First-principles data

When Mn2RuAl2Ga [No. 107] is calculated with optB88-vdW, the net magnetic moment μ is 0.78 Bohr magnetons per atom.

When Ba2CuAuO4 [P4/mmm] (-3% biaxial strain in the (100) plane, other dimensions held) is calculated with DFT (PBEsol) (remark: doubtful), the net magnetic moment μ is 0.00 Bohr magnetons per atom.

We ran DFT (LDA) on CrMn2Ni [No. 123] (uniaxial [100] strain of +0.75%) (remark: doubtful) and found that its net magnetic moment μ is 1.14 Bohr magnetons per atom.

We ran r²SCAN+rVV10 on BaFeAsO6 [No. 149] (remark: not the ground state) and found that its net magnetic moment μ is 0.33 Bohr magnetons per atom.